First-principles data

When CuPtW (I4mm) is calculated with DFT-LDA, the electronic DOS in a window of about ±0.2 eV centered on the Fermi energy is 0.488 states/eV per atom and the average Fermi velocity is 4.496 10⁵ m/s.

We ran WC on AlPtNiRu (F-43m) and found that its electronic DOS in a window of about ±0.2 eV centered on the Fermi energy is 1.450 states/eV per atom and its average Fermi velocity is 1.623 10⁵ m/s.